Calculated properties

cesium magnesium trichloride, (112̄0) slab, about 7 Å thick (on the ordered crystal's own axes) | PBEsol+D3(BJ) | calculated E_g^dir: 4.776 eV
antimony(III) selenide in Pnma, two-dimensional (2D) nanosheet, 2 layers | HSE06+D3(BJ) | calculated E_g^dir: 1.355 eV [experiment: bulk Sb2Se3 (orthorhombic, Pnma): smallest direct gap = 1.17 eV (298 K)]
InGaSe2 in P3m1 | HSE06@PBE | calculated E_g^dir: 0.996 eV
Cd₂SeTe in Pmn2₁, (100) surface, 6.7 Å film | PBE0@PBE | calculated E_g^dir: 3.135 eV